Simulation summary

formula & symmetry & case & method & remark & principal ¹¹⁵In hyperfine coupling constant of smallest magnitude [MHz] & ¹¹⁵In A-tensor principal component (middle in magnitude) [MHz] & principal ¹¹⁵In hyperfine coupling constant of largest magnitude [MHz] \\
\hline
bixbyite In2O3 & Ia-3 & Fe on In's site, charge +1, spin 2, on the In site with 6 O at a mean 2.19 Å, about C2 symmetry, nucleus: In with 6 O at 2.12 to 2.29 Å, 3.33 Å from the atom with the most spin, mean of 2 alike & DFT-HSE06 & the isotropic part lacks core polarization & 14.4 & 14.4 & 17.8 \\